Relaxed structures from a DFT study of one triplet O2 molecule in amorphous GeS2

They can include metastable forms, forms that only their symmetry keeps from distorting, and reference structures, such as a clean host or a free molecule. Many lattices were held, and may come from another functional. Learned potentials proposed many of the starting structures, and made any amorphous part.

A cell of the film with one added O2 (34 Ge, 2 O and 68 S atoms, net moment 2 μB), relaxed in r2SCAN+rVV10:
104
Lattice="14.2272 -0.506 -0.2694 -0.4962 14.2241 -0.0402 -0.2698 -0.0432 13.937" pbc="T T T"
Ge 9.948 1.567 0.112
Ge 12.739 3.381 0.123
Ge 6.906 1.363 0.323
Ge 2.565 8.954 0.29
S 13.515 1.381 0.743
S 8.625 10.039 0.681
S 4.796 1.426 0.927
S -0.071 5.469 1.089
S 8.675 6.261 1.105
S 11.726 12.379 1.12
S 10.884 3.409 1.333
S 11.818 8.668 1.34
Ge 11.018 6.107 1.479
S 5.779 8.065 1.529
S 5.656 11.808 1.655
S 8.405 1.028 1.837
Ge 8.004 8.191 1.843
S 5.428 4.872 1.98
S 2.736 9.569 2.419
Ge 12.052 10.65 2.435
Ge -0.467 13.556 2.378
Ge 4.934 9.848 2.504
Ge 4.572 2.923 2.577
S 2.362 2.607 2.692
S -0.068 11.445 3.242
S 2.094 6.209 3.666
S 11.424 6.162 3.785
Ge 6.038 12.205 3.795
S 13.668 3.306 3.952
S 8.353 8.416 4.025
S 8.191 12.659 4.017
S 12.282 -0.039 4.056
Ge 6.219 4.849 4.092
Ge 1.655 4.085 4.194
S 10.822 10.582 4.306
S 8.402 4.624 4.392
S 4.679 13.814 4.499
S 5.541 2.78 4.566
Ge 9.474 6.581 4.645
S 5.446 10.225 4.637
O -0.214 8.814 5.109
Ge 13.266 1.587 5.312
S 5.432 6.517 5.356
Ge 11.502 12.387 5.388
Ge 3.248 6.136 5.575
O 13.509 8.735 5.873
S 8.301 1.267 6.077
Ge 8.165 13.283 6.136
S 2.604 4.086 6.217
S 13.387 11.915 6.473
S 0.863 1.265 6.583
S 11.587 2.257 6.603
Ge 4.821 13.405 6.679
S 9.549 7.365 6.771
S 13.068 5.764 6.913
S 2.531 7.769 6.929
S 2.912 12.33 6.991
S 10.09 12.744 7.096
S 6.607 12.197 7.295
S 13.577 13.673 7.496
S 7.01 4.033 7.63
Ge 7.194 1.836 7.903
Ge 12.449 3.856 7.895
Ge 11.25 6.56 7.948
S 5.13 0.969 8.013
S 5.783 8.281 8.263
Ge 3.805 7.418 8.716
S 10.719 4.659 9.045
S 3.826 5.232 9.124
S -0.114 3.332 9.248
S 0.87 10.988 9.186
Ge 2.741 12.199 9.199
S 12.05 8.189 9.297
S 8.644 9.226 9.403
Ge 5.931 4.604 9.502
S 8.481 1.336 9.69
S 4.698 11.498 10.033
Ge 6.943 7.996 10.134
S 2.685 -0.12 10.261
S 2.711 8.345 10.415
S 5.219 2.859 10.721
S 7.347 5.857 10.691
Ge 10.396 8.742 10.687
S 0.234 11.142 11.125
S 13.396 -0.126 11.172
Ge 7.043 1.746 11.313
Ge -0.251 4.095 11.309
S 0.102 6.271 11.274
Ge 4.179 9.745 11.291
Ge 0.52 13.33 11.481
S 11.936 3.265 11.909
S 6.073 8.849 11.992
S 10.964 10.476 12.002
S 9.837 7.334 12.332
S 6.512 -0.066 12.478
S 1.383 3.105 12.463
S 7.768 2.989 13.082
Ge 0.211 1.325 13.177
S 3.33 10.582 13.165
Ge 0.595 6.662 13.395
Ge 10.146 9.165 13.615
S 1.05 13.822 13.626
S 0.134 8.815 13.716
S 2.794 6.77 13.82

A cell of the film with one added O2 (34 Ge, 2 O and 68 S atoms, net moment 2 μB), relaxed in r2SCAN+rVV10:
104
Lattice="14.2272 -0.506 -0.2694 -0.4962 14.2241 -0.0402 -0.2698 -0.0432 13.937" pbc="T T T"
Ge 9.881 1.563 0.132
Ge 12.777 3.223 0.186
Ge 2.513 8.919 0.197
Ge 6.826 1.488 0.331
S 8.611 10.088 0.708
S 13.561 1.204 0.764
S 4.72 1.552 0.946
S -0.088 5.407 1.093
S 8.68 6.342 1.142
S 11.865 8.603 1.291
S 10.909 3.294 1.379
Ge 11.029 6.112 1.543
S 5.758 8.134 1.536
S 5.532 11.889 1.63
S 8.305 1.125 1.858
Ge 7.99 8.256 1.896
S 5.385 4.958 2.018
S -0.306 12.179 2.103
S 2.69 9.477 2.382
Ge 4.892 9.913 2.483
Ge 4.505 3.02 2.621
S 2.301 2.678 2.738
Ge 12.587 10.21 2.776
S 2.07 6.291 3.64
S 10.723 10.982 3.704
Ge 1.213 11.427 3.717
Ge 5.96 12.285 3.767
S 12.021 0.224 3.935
S 13.586 3.494 3.904
S 11.4 6.248 3.856
S 8.112 12.727 3.974
Ge 6.181 4.935 4.127
S 8.336 8.513 4.072
Ge 1.577 4.187 4.198
S 8.366 4.713 4.413
S -0.236 9.702 4.391
S 4.67 13.928 4.486
S 5.48 2.878 4.611
S 5.357 10.307 4.618
Ge 9.443 6.666 4.695
Ge 11.434 12.559 5.098
Ge 13.089 1.746 5.197
S 5.388 6.605 5.379
Ge 3.197 6.231 5.562
S 13.391 11.998 6.026
S 8.293 1.319 6.086
Ge 8.153 13.33 6.106
S 2.509 4.206 6.232
S 0.724 1.401 6.388
S 11.493 2.427 6.584
Ge 4.817 13.471 6.659
S 9.512 7.419 6.83
S 2.499 7.893 6.894
S 2.938 12.321 6.882
S 10.107 12.684 6.924
S 13.061 5.871 6.97
S 13.557 13.673 7.216
S 6.599 12.257 7.282
S 6.982 4.093 7.619
Ge 7.168 1.895 7.903
Ge 12.428 3.941 7.917
S 5.103 1.019 8.006
Ge 11.233 6.635 8.004
S 5.753 8.404 8.264
Ge 3.772 7.521 8.679
S 10.73 4.742 9.121
S 3.795 5.332 9.07
S 0.783 11.021 9.061
Ge 2.654 12.229 9.074
S -0.179 3.318 9.235
S 12.04 8.264 9.351
S 8.65 9.261 9.418
Ge 5.889 4.686 9.478
S 8.433 1.437 9.711
S 2.565 -0.047 10.013
S 4.579 11.601 10.042
Ge 6.908 8.081 10.134
S 2.654 8.41 10.389
O 8.659 12.553 10.471
S 5.159 2.954 10.699
S 7.288 5.938 10.687
Ge 10.383 8.795 10.738
S 0.277 11.161 11.043
S 13.389 -0.145 11.163
O 7.869 11.995 11.223
Ge 6.978 1.851 11.32
Ge -0.29 4.041 11.315
S 0.039 6.225 11.267
Ge 4.114 9.812 11.265
Ge 0.54 13.363 11.374
S 11.934 3.155 11.972
S 6.023 8.954 11.978
S 10.972 10.521 12.061
S 9.798 7.391 12.373
S 6.39 0.06 12.491
S 1.368 3.092 12.452
S 7.734 3.075 13.086
Ge 0.257 1.264 13.165
S 3.273 10.593 13.174
Ge 0.549 6.596 13.381
S 1.211 13.838 13.458
S 0.091 8.767 13.654
Ge 10.137 9.213 13.666
S 2.765 6.741 13.781

A cell of the film with one added O2 (34 Ge, 2 O and 68 S atoms, net moment 2 μB), relaxed in r2SCAN+rVV10:
104
Lattice="14.2272 -0.506 -0.2694 -0.4962 14.2241 -0.0402 -0.2698 -0.0432 13.937" pbc="T T T"
Ge 9.879 1.612 0.125
Ge 12.771 3.242 0.187
Ge 2.505 8.913 0.179
Ge 6.836 1.48 0.303
O 11.181 12.517 0.571
S 8.57 10.104 0.712
S 13.552 1.227 0.777
S 4.727 1.535 0.903
S -0.079 5.413 1.087
S 8.685 6.355 1.123
O 10.235 13.116 1.072
S 11.86 8.668 1.241
S 10.907 3.335 1.382
Ge 11.038 6.157 1.516
S 5.743 8.123 1.525
S 5.507 11.884 1.615
S 8.304 1.162 1.847
Ge 7.974 8.257 1.883
S 5.403 4.944 1.981
S -0.259 12.19 2.226
S 2.678 9.461 2.366
Ge 4.877 9.905 2.468
Ge 4.524 3.004 2.58
S 2.32 2.658 2.703
Ge 12.591 10.202 2.802
S 2.09 6.262 3.617
S 11.405 6.295 3.83
S 10.727 10.931 3.769
Ge 1.23 11.326 3.807
Ge 5.945 12.277 3.751
S 12.028 0.197 3.945
S 13.605 3.471 3.898
S 8.1 12.712 3.945
Ge 6.202 4.918 4.09
S 8.311 8.506 4.063
Ge 1.599 4.158 4.173
S 8.386 4.708 4.384
S -0.263 9.611 4.387
S 4.641 13.913 4.466
S 5.51 2.855 4.564
S 5.344 10.299 4.601
Ge 9.442 6.671 4.678
Ge 11.431 12.541 5.125
Ge 13.101 1.727 5.196
S 5.406 6.579 5.356
Ge 3.217 6.198 5.539
S 8.289 1.3 6.054
S 13.375 11.977 6.071
Ge 8.139 13.311 6.08
S 2.54 4.168 6.202
S 0.731 1.377 6.393
S 11.496 2.424 6.565
Ge 4.799 13.465 6.64
S 9.503 7.419 6.816
S 2.493 7.851 6.868
S 2.912 12.334 6.893
S 10.082 12.676 6.929
S 13.053 5.874 6.966
S 6.577 12.24 7.248
S 13.557 13.666 7.236
S 7.001 4.071 7.595
Ge 7.175 1.872 7.878
Ge 12.421 3.939 7.906
S 5.103 1.014 7.987
Ge 11.219 6.634 7.995
S 5.728 8.396 8.238
Ge 3.758 7.498 8.662
S 10.718 4.735 9.106
S 3.805 5.311 9.062
S 0.776 11.033 9.073
Ge 2.65 12.237 9.088
S -0.194 3.307 9.228
S 12.001 8.273 9.343
Ge 5.906 4.672 9.449
S 8.589 9.332 9.411
S 8.444 1.385 9.679
S 4.579 11.582 10.03
S 2.571 -0.048 10.052
Ge 6.888 8.08 10.105
S 2.63 8.4 10.358
S 7.321 5.94 10.628
S 5.182 2.937 10.672
Ge 10.331 8.831 10.705
S 0.254 11.166 11.05
S 13.373 -0.143 11.175
Ge 4.095 9.792 11.244
Ge 7.003 1.832 11.294
Ge -0.296 4.034 11.308
S 0.035 6.216 11.252
Ge 0.526 13.364 11.394
S 11.927 3.16 11.973
S 5.988 8.905 11.962
S 10.886 10.578 12.01
S 1.359 3.084 12.45
S 9.761 7.436 12.354
S 6.452 0.034 12.47
S 7.718 3.087 13.057
Ge 0.238 1.268 13.177
S 3.262 10.585 13.152
Ge 0.549 6.59 13.365
S 1.176 13.831 13.486
S 0.085 8.759 13.631
Ge 10.096 9.267 13.639
S 2.765 6.737 13.76

A cell of the film with one added O2 (34 Ge, 2 O and 68 S atoms, net moment 2 μB), relaxed in r2SCAN+rVV10:
104
Lattice="14.2272 -0.506 -0.2694 -0.4962 14.2241 -0.0402 -0.2698 -0.0432 13.937" pbc="T T T"
Ge 10.332 9.275 -0.186
Ge 9.942 1.53 0.143
Ge 2.487 8.912 0.141
Ge 12.817 3.199 0.193
Ge 6.878 1.461 0.317
S 13.615 1.185 0.788
S 4.766 1.546 0.921
S 8.595 10.133 0.868
S -0.059 5.407 1.053
S 8.741 6.398 1.295
S 11.879 8.616 1.291
S 10.943 3.276 1.371
S 5.779 8.119 1.589
S 5.487 11.894 1.592
Ge 11.074 6.17 1.746
S 8.343 1.122 1.86
S -0.347 12.221 1.869
S 5.445 4.95 2
Ge 7.992 8.293 2.05
S 2.66 9.481 2.324
Ge 4.863 9.915 2.447
Ge 4.539 3.02 2.589
S 2.33 2.705 2.679
Ge 12.616 10.291 2.684
Ge 1.266 11.584 3.448
S 2.126 6.309 3.597
S 10.751 11.064 3.609
Ge 5.927 12.288 3.727
S 13.606 3.567 3.849
S 12.015 0.294 3.857
S 8.088 12.688 3.93
Ge 1.605 4.211 4.144
Ge 6.202 4.923 4.123
S 11.395 6.38 4.059
S 8.31 8.541 4.24
S -0.125 9.873 4.269
S 8.383 4.707 4.43
S 4.66 13.942 4.454
S 5.484 2.871 4.593
S 5.296 10.323 4.585
Ge 9.393 6.67 4.847
Ge 11.452 12.631 5.024
Ge 13.087 1.812 5.123
S 5.414 6.591 5.382
Ge 3.221 6.228 5.537
S 13.443 12.106 5.899
S 8.271 1.308 6.044
Ge 8.143 13.323 6.052
S 2.519 4.205 6.186
S 0.731 1.495 6.31
S 11.479 2.432 6.519
O 12.327 8.902 6.47
O 11.396 9.695 6.558
Ge 4.8 13.461 6.623
S 2.917 12.31 6.829
S 2.489 7.868 6.874
S 10.123 12.731 6.852
S 9.328 7.212 7.043
S 12.996 5.845 7.127
S 6.591 12.249 7.237
S -0.138 0.026 7.439
S 7.006 4.056 7.622
Ge 7.159 1.851 7.88
S 5.083 1.003 7.974
Ge 12.393 3.856 7.956
Ge 11.128 6.51 8.162
S 5.717 8.4 8.255
Ge 3.747 7.495 8.668
S 0.719 11.028 9.017
Ge 2.611 12.211 9.018
S 3.802 5.306 9.073
S -0.209 3.202 9.227
S 10.674 4.558 9.189
Ge 5.902 4.662 9.467
S 8.562 9.371 9.503
S 11.928 8.092 9.565
S 8.421 1.32 9.67
S 2.542 -0.069 9.981
S 4.537 11.574 9.987
Ge 6.86 8.087 10.131
S 2.594 8.408 10.342
S 7.305 5.946 10.646
S 5.193 2.927 10.7
Ge 10.249 8.792 10.833
S 0.271 11.13 11.016
S 13.399 -0.201 11.22
S 0.114 6.13 11.199
Ge 4.059 9.803 11.226
Ge 7.009 1.799 11.302
Ge -0.265 3.957 11.301
Ge 0.557 13.326 11.377
S 11.966 3.113 11.985
S 5.93 8.901 11.979
S 10.875 10.528 12.125
S 1.405 3.036 12.438
S 6.441 0.013 12.489
S 9.614 7.427 12.484
S 7.789 3.031 13.052
S 3.233 10.599 13.135
Ge 0.303 1.222 13.19
Ge 0.581 6.55 13.315
S 1.292 13.814 13.439
S 0.077 8.716 13.562
S 2.791 6.746 13.741

A cell of the film with one added O2 (34 Ge, 2 O and 68 S atoms, net moment 2 μB), relaxed in r2SCAN+rVV10:
104
Lattice="14.2272 -0.506 -0.2694 -0.4962 14.2241 -0.0402 -0.2698 -0.0432 13.937" pbc="T T T"
Ge 9.828 1.549 0.218
Ge 2.507 8.887 0.228
Ge 6.765 1.524 0.278
Ge 12.683 3.214 0.305
S 8.584 10.16 0.623
S 13.512 1.197 0.809
S 4.645 1.615 0.843
S 8.612 6.392 0.997
S 11.778 8.622 1.211
S -0.193 5.391 1.284
Ge 10.948 6.12 1.408
S 10.824 3.276 1.506
S 5.74 8.173 1.463
S 5.494 11.917 1.626
Ge 7.97 8.306 1.785
S 8.164 1.131 1.869
S 5.328 4.968 1.959
S -0.277 12.138 2.081
S 2.71 9.451 2.41
Ge 4.895 9.927 2.472
Ge 4.457 3.027 2.57
Ge 12.582 10.18 2.717
S 2.261 2.662 2.774
S 2.067 6.273 3.621
S 11.355 6.303 3.715
S 10.736 10.981 3.661
Ge 1.2 11.361 3.728
Ge 5.955 12.291 3.759
S 8.116 12.708 3.934
S 12.094 0.201 3.97
Ge 6.2 4.906 4.032
S 8.326 8.542 3.961
S 13.573 3.489 4.053
Ge 1.571 4.185 4.242
S 8.389 4.702 4.239
S -0.276 9.633 4.336
S 5.5 2.851 4.524
S 4.648 13.907 4.51
Ge 9.398 6.677 4.582
S 5.38 10.304 4.603
Ge 11.47 12.515 5.089
Ge 13.104 1.7 5.304
S 5.464 6.58 5.302
Ge 3.269 6.255 5.499
S 8.297 1.256 6.037
S 13.423 11.938 6.022
Ge 8.172 13.275 6.075
S 2.569 4.255 6.241
S 0.742 1.366 6.501
S 11.459 2.248 6.699
S 12.666 5.734 6.683
S 9.328 7.396 6.742
S 2.712 8.042 6.724
Ge 4.833 13.449 6.68
S 2.956 12.302 6.941
S 10.12 12.618 6.899
S 6.617 12.218 7.263
S 13.579 13.581 7.257
S 7.11 4.047 7.516
Ge 7.228 1.856 7.876
Ge 12.255 3.92 7.931
Ge 11.044 6.623 7.919
S 5.153 1.007 8.023
S 5.831 8.548 8.187
Ge 3.885 7.605 8.573
O 1.094 6.285 8.795
O 0.474 7.345 8.778
S 3.963 5.407 8.921
S 0.818 11.019 9.144
Ge 2.68 12.243 9.137
S 10.611 4.781 9.161
S 11.975 8.266 9.19
S -0.289 3.471 9.33
Ge 6.046 4.753 9.345
S 8.659 9.467 9.366
S 8.494 1.4 9.689
S 2.574 -0.021 10.04
Ge 6.98 8.185 10.046
S 4.609 11.638 10.113
S 2.766 8.384 10.348
S 7.472 6.036 10.486
S 5.277 3.07 10.621
Ge 10.394 8.887 10.633
S 0.263 11.215 11.106
S 13.375 -0.077 11.157
Ge 13.758 3.651 11.153
Ge 7.037 1.89 11.279
Ge 4.176 9.796 11.27
Ge 0.525 13.426 11.397
S -0.345 6.361 11.55
S 6.097 8.937 11.944
S 10.985 10.6 11.978
S 11.796 3.13 12.096
S 9.781 7.481 12.258
S 6.373 0.108 12.424
S 1.241 3.228 12.512
S 7.764 3.085 13.079
Ge 0.198 1.341 13.182
S 3.28 10.535 13.172
S 1.179 13.937 13.475
Ge 0.403 6.624 13.594
Ge 10.107 9.293 13.565
S 2.651 6.689 13.793
S 0.054 8.819 13.863

A cell of the film with one added O2 (34 Ge, 2 O and 68 S atoms, net moment 2 μB), relaxed in r2SCAN+rVV10:
104
Lattice="14.2272 -0.506 -0.2694 -0.4962 14.2241 -0.0402 -0.2698 -0.0432 13.937" pbc="T T T"
Ge 10.379 9.238 -0.178
Ge 9.995 1.485 0.188
Ge 12.867 3.159 0.245
Ge 2.54 8.863 0.185
Ge 6.93 1.422 0.344
S 13.672 1.146 0.83
S 4.817 1.504 0.946
S 8.632 10.084 0.872
S -0.01 5.367 1.108
S 8.783 6.35 1.297
S 11.917 8.576 1.303
S 10.994 3.232 1.423
S 5.829 8.068 1.629
S 5.521 11.839 1.64
Ge 11.115 6.116 1.746
S 8.387 1.076 1.893
S -0.233 12.147 1.882
S 5.477 4.906 2.031
Ge 8.047 8.245 2.065
S 2.714 9.41 2.375
Ge 4.914 9.857 2.5
Ge 4.587 2.969 2.623
S 2.38 2.647 2.725
Ge 12.68 10.252 2.682
S 10.808 11.08 3.548
Ge 1.336 11.49 3.499
S 2.184 6.254 3.637
Ge 5.967 12.235 3.774
S 12.065 0.276 3.893
S 13.663 3.532 3.906
S 8.129 12.639 3.962
Ge 6.251 4.876 4.148
S 11.447 6.317 4.061
Ge 1.661 4.159 4.189
S 8.389 8.501 4.25
S -0.105 9.807 4.296
S 8.433 4.661 4.434
S 4.71 13.897 4.5
S 5.544 2.821 4.621
S 5.349 10.269 4.636
Ge 9.45 6.617 4.858
Ge 11.504 12.593 5.024
Ge 13.134 1.778 5.177
S 5.473 6.542 5.419
Ge 3.279 6.179 5.577
S 13.489 12.053 5.907
S 8.333 1.26 6.076
Ge 8.199 13.274 6.083
S 2.583 4.154 6.228
S 0.772 1.448 6.364
O 11.319 9.617 6.416
O 12.324 8.918 6.503
S 11.527 2.403 6.573
Ge 4.861 13.418 6.669
S 2.54 7.822 6.905
S 2.98 12.263 6.871
S 10.183 12.671 6.861
S 13.043 5.816 7.139
S 9.364 7.139 7.059
S 6.651 12.205 7.279
S -0.598 14.186 7.425
S 7.072 4.014 7.643
Ge 7.227 1.812 7.913
S 5.151 0.962 8.018
Ge 12.449 3.836 7.998
Ge 11.182 6.488 8.18
S 5.761 8.383 8.285
Ge 3.799 7.465 8.701
S 3.869 5.275 9.104
S 0.771 10.996 9.058
Ge 2.663 12.177 9.057
S 10.747 4.552 9.245
S -0.151 3.187 9.272
Ge 5.973 4.634 9.487
S 8.611 9.346 9.514
S 11.979 8.099 9.553
S 8.494 1.292 9.703
S 2.589 -0.093 9.995
S 4.581 11.548 10.046
Ge 6.913 8.065 10.154
S 2.643 8.372 10.377
S 5.266 2.904 10.728
S 7.38 5.924 10.654
Ge 10.305 8.773 10.84
S 0.325 11.113 11.057
S 13.454 -0.215 11.253
Ge 7.079 1.771 11.331
Ge -0.223 3.936 11.348
S 0.126 6.115 11.255
Ge 4.107 9.763 11.268
Ge 0.611 13.311 11.403
S 12.013 3.072 12.036
S 5.984 8.863 12.009
S 10.917 10.506 12.142
S 6.497 -0.018 12.509
S 1.454 3.023 12.481
S 9.681 7.392 12.482
S 7.854 2.993 13.09
Ge 0.359 1.201 13.227
S 3.285 10.551 13.183
Ge 0.619 6.516 13.368
S 1.354 13.797 13.461
S 0.127 8.684 13.621
S 2.833 6.697 13.775

A cell of the film with one added O2 (34 Ge, 2 O and 68 S atoms, net moment 2 μB), relaxed in r2SCAN+rVV10:
104
Lattice="13.929 0.1517 0.3745 0.147 13.489 0.2666 0.3714 0.2651 14.7419" pbc="T T T"
S 8.252 0.426 0.31
Ge 8.764 6.298 0.486
Ge 6.309 1.287 0.715
S 12.021 2.14 0.998
S 3.112 2.833 1.014
S 1.438 10.846 0.975
S 10.039 7.822 1.522
S 4.725 5.813 1.73
Ge 2.685 6.706 1.824
S 13.182 8.41 2.16
S 8.325 5.018 2.276
S 1.064 0.762 2.643
Ge 0.942 9.441 2.622
S 1.293 5.198 2.696
Ge 12.794 1.077 2.809
S 11.867 5.049 2.848
S 11.833 12.638 2.839
S 5.997 1.859 2.858
Ge 10.001 6.238 3.099
S 2.82 8.403 3.259
Ge 13.391 6.555 3.368
S 7.194 8.841 3.357
S 4.866 11.729 4.133
S 8.154 12.432 4.209
S 10.72 9.809 4.264
Ge 6.195 13.517 4.348
S 6.034 7.504 4.406
S 3.117 3 4.499
S 0.454 10.601 4.48
Ge 6.825 10.689 4.551
Ge 12.264 11.367 4.607
Ge 1.374 1.639 4.673
S 12.007 1.823 4.788
S 9.625 6.733 5.243
S 13.493 3.04 5.5
S 13.322 7.184 5.506
Ge 11.325 8.137 5.586
S 5.811 0.997 6.095
S 2.112 13.329 6.122
S 5.457 4.7 6.174
Ge 3.417 3.844 6.533
S 11.719 12.4 6.531
Ge 6.216 8.098 6.587
S 7.202 10.072 6.673
S 1.928 5.485 6.846
Ge 3.799 0.515 6.934
S 4.087 8.578 7.14
S 9.592 3.884 7.81
S 11.278 8.594 7.764
S 7.438 6.887 8.035
Ge 11.611 10.766 8.03
S 3.231 2.316 8.15
Ge 3.082 6.896 8.157
S 4.456 12.104 8.225
Ge 6.073 5.147 8.265
S 8.347 0.438 8.94
S 13.687 10.801 9.097
S 11.952 0.74 9.333
Ge 8.508 2.615 9.302
S 12.729 4.438 9.308
S 1.47 7.918 9.345
S 4.356 5.729 9.54
S 6.441 3.376 9.56
S 10.077 10.988 9.582
Ge 10.565 4.577 9.705
Ge 13.712 12.834 9.753
Ge 3.143 11.78 9.986
S 9.838 6.575 10.347
S 1.57 13.435 10.305
S 1.712 4.53 10.445
Ge 10.215 13.078 10.373
Ge 2.569 9.428 10.58
S 4.58 8.64 10.976
S 9.77 3.002 11.088
Ge 13.503 4.588 11.404
S 7.494 10.074 11.618
S 4.463 12.309 11.729
S 3.744 2.2 12.123
Ge 5.358 10.315 12.211
S 12.873 2.627 12.321
S 13.059 6.603 12.253
Ge 10.837 6.755 12.341
Ge 2.691 4.144 12.39
S 1.396 9.972 12.423
S 10.397 13.096 12.514
S 4.309 5.564 12.926
S 10.643 8.895 12.903
Ge 8.132 12.845 13.43
Ge 8.514 9.361 13.498
S 10.2 5.218 13.821
S 1.1 4.377 13.955
S 1.389 0.584 14.106
Ge 3.45 1.498 14.206
Ge 14.031 2.556 14.235
S 7.425 7.522 14.19
Ge 2.681 9.655 14.248
O 12.936 12.088 14.242
S 6.802 3.539 14.399
S 4.897 10.004 14.364
S 2.189 7.531 14.597
O 12.394 11.098 14.719
Ge 4.883 4.547 14.841
S 8.604 11.008 14.905
S 5.208 13.578 15.04

A cell of the film with one added O2 (34 Ge, 2 O and 68 S atoms, net moment 2 μB), relaxed in r2SCAN+rVV10:
104
Lattice="13.929 0.1517 0.3745 0.147 13.489 0.2666 0.3714 0.2651 14.7419" pbc="T T T"
S 8.289 0.463 0.311
Ge 8.755 6.308 0.494
Ge 6.325 1.286 0.696
S 1.329 10.825 0.924
S 12.056 2.14 0.999
S 3.123 2.816 0.989
S 10.04 7.811 1.54
S 4.705 5.812 1.718
Ge 2.661 6.699 1.794
S 13.159 8.374 2.162
S 8.303 5.019 2.272
S 1.097 0.733 2.629
Ge 0.913 9.429 2.602
S 1.288 5.187 2.694
Ge 12.826 1.055 2.797
S 5.967 1.843 2.834
S 11.851 12.623 2.814
S 11.843 5.02 2.877
Ge 9.984 6.223 3.114
S 2.813 8.415 3.205
S 7.181 8.825 3.341
Ge 13.376 6.527 3.377
S 4.865 11.723 4.131
S 8.155 12.416 4.168
S 10.715 9.801 4.26
Ge 6.202 13.507 4.331
S 6.024 7.497 4.404
S 3.146 3.001 4.482
S 0.445 10.583 4.47
Ge 6.824 10.678 4.528
Ge 12.259 11.36 4.597
Ge 1.413 1.626 4.653
S 12.047 1.803 4.779
O 8.72 2.109 4.928
O 8.549 3.322 4.917
S 9.612 6.732 5.255
S 13.531 3.023 5.481
S 13.313 7.17 5.513
Ge 11.318 8.132 5.588
S 5.836 0.989 6.082
S 2.148 13.319 6.107
S 5.486 4.695 6.175
Ge 3.44 3.847 6.517
S 11.698 12.4 6.514
Ge 6.226 8.101 6.581
S 7.219 10.071 6.65
S 1.951 5.492 6.813
Ge 3.826 0.514 6.928
S 4.101 8.593 7.141
S 11.269 8.602 7.764
S 9.603 3.893 7.862
S 7.445 6.9 8.042
Ge 11.601 10.774 8.024
S 3.244 2.321 8.133
Ge 3.09 6.904 8.136
S 4.499 12.125 8.249
Ge 6.087 5.154 8.27
S 8.354 0.444 9.028
S 13.692 10.819 9.067
S 11.958 0.754 9.317
S 12.731 4.465 9.332
S 1.467 7.925 9.312
Ge 8.518 2.627 9.357
S 4.355 5.734 9.526
S 6.447 3.39 9.581
S 10.093 11 9.601
Ge 13.72 12.848 9.734
Ge 10.572 4.596 9.75
Ge 3.146 11.788 9.978
S 1.579 13.451 10.278
S 1.718 4.548 10.439
S 9.846 6.6 10.372
Ge 10.256 13.083 10.414
Ge 2.553 9.435 10.561
S 4.561 8.645 10.976
S 9.777 3.025 11.141
Ge 13.516 4.608 11.424
S 7.476 10.085 11.645
S 4.435 12.304 11.747
S 3.767 2.205 12.094
Ge 5.334 10.311 12.228
S 12.887 2.639 12.321
S 13.07 6.622 12.282
Ge 2.713 4.148 12.371
Ge 10.848 6.784 12.364
S 1.359 9.967 12.393
S 10.492 13.053 12.554
S 4.325 5.57 12.915
S 10.645 8.923 12.937
Ge 8.2 12.872 13.429
Ge 8.511 9.383 13.523
S 10.197 5.236 13.827
S 1.124 4.375 13.941
S 1.413 0.577 14.072
Ge 3.476 1.488 14.174
Ge 14.057 2.553 14.225
S 7.417 7.547 14.211
Ge 2.631 9.641 14.224
S 6.813 3.547 14.394
S 4.846 9.994 14.374
S 2.153 7.511 14.567
Ge 4.887 4.544 14.829
S 8.599 11.033 14.926
S 5.243 13.571 14.992

A cell of the film with one added O2 (34 Ge, 2 O and 68 S atoms, net moment 2 μB), relaxed in r2SCAN+rVV10:
104
Lattice="13.929 0.1517 0.3745 0.147 13.489 0.2666 0.3714 0.2651 14.7419" pbc="T T T"
S 8.297 0.484 0.323
Ge 8.746 6.312 0.51
Ge 6.329 1.29 0.725
S 1.324 10.836 0.946
S 12.017 2.107 0.983
S 3.111 2.795 1.031
S 10.1 7.776 1.524
S 4.705 5.802 1.75
Ge 2.672 6.714 1.818
S 13.163 8.378 2.176
S 8.333 4.999 2.281
S 1.05 0.713 2.639
Ge 0.913 9.435 2.621
S 1.306 5.2 2.719
Ge 12.781 1.041 2.792
S 11.831 12.599 2.803
S 6.005 1.863 2.867
S 11.88 5.001 2.878
Ge 10.02 6.201 3.106
S 2.821 8.434 3.224
Ge 13.387 6.529 3.385
S 7.246 8.875 3.366
S 4.909 11.733 4.155
S 10.704 9.801 4.255
S 8.19 12.468 4.259
S 6.028 7.566 4.379
Ge 6.219 13.533 4.374
S 3.088 2.978 4.48
S 0.431 10.586 4.486
Ge 6.875 10.71 4.578
Ge 12.246 11.359 4.598
Ge 1.361 1.597 4.665
S 11.983 1.793 4.765
S 9.627 6.72 5.241
S 13.475 2.989 5.497
S 13.313 7.176 5.517
Ge 11.317 8.137 5.58
S 5.813 1.03 6.109
S 5.406 4.733 6.109
S 2.135 13.299 6.116
Ge 3.382 3.854 6.5
S 11.689 12.41 6.511
Ge 6.224 8.102 6.575
S 7.228 10.066 6.697
S 1.905 5.499 6.838
Ge 3.802 0.526 6.937
S 4.096 8.578 7.143
S 9.652 3.885 7.779
S 11.275 8.614 7.753
S 7.447 6.849 7.988
Ge 11.613 10.783 8.018
S 3.191 2.334 8.125
Ge 3.082 6.894 8.149
Ge 6.057 5.128 8.199
S 4.494 12.136 8.25
S 8.402 0.435 8.974
S 13.718 10.827 9.039
S 11.986 0.759 9.295
Ge 8.541 2.627 9.259
S 12.783 4.413 9.322
S 1.465 7.918 9.332
S 6.423 3.27 9.376
S 4.36 5.7 9.509
S 10.136 10.999 9.627
Ge 10.617 4.593 9.673
Ge 13.747 12.853 9.713
Ge 3.152 11.783 9.985
S 9.999 6.642 10.258
S 1.591 13.447 10.292
Ge 10.285 13.097 10.402
S 1.718 4.539 10.476
Ge 2.546 9.436 10.576
S 4.545 8.631 10.999
S 9.743 3.075 11.072
O 6.959 6.556 11.265
Ge 13.509 4.576 11.433
S 7.474 10.069 11.681
S 4.449 12.297 11.748
O 7.245 5.473 11.765
S 3.769 2.203 12.133
Ge 5.33 10.3 12.242
S 12.885 2.599 12.314
S 13.052 6.562 12.348
Ge 10.83 6.77 12.331
Ge 2.685 4.128 12.416
S 1.353 9.977 12.409
S 10.506 13.113 12.543
S 10.625 8.9 12.927
S 4.263 5.57 12.978
Ge 8.223 12.893 13.436
Ge 8.509 9.395 13.568
S 10.049 5.237 13.745
S 1.096 4.337 13.982
S 1.41 0.556 14.087
Ge 3.472 1.476 14.208
Ge 14.035 2.518 14.231
Ge 2.62 9.653 14.243
S 6.792 3.546 14.416
S 7.373 7.649 14.409
S 4.835 10.005 14.39
S 2.152 7.524 14.596
Ge 4.865 4.532 14.868
S 8.671 11.074 14.93
S 5.247 13.567 15.03
